First-principles data

At the the study of doping limits (r2SCAN+rVV10, against HSE06's band edges) level, AgGaMg2Se4 (Pmn2_1, orthorhombic) shows a p-type doping limit above the valence-band top of 0.73 eV, a n-type doping limit below the conduction-band bottom of 0.66 eV and a lower doping limit of 0.66 eV.

According to r2SCAN+U+rVV10, haydeeite (Cl2Cu3H6MgO6) has a barrier to sliding of 32.97 meV/Å² and a barrier to sliding, at the harder gap if there are two of 32.97 meV/Å².

According to r²SCAN, GePt3Sm(211) surface (P4/nmm, tetragonal) has a surface energy of 1.4 J/m2.

At the GGA-PBEsol level, TaMo2Ga (P4/nmm) shows a formation energy of -0.1 eV/atom.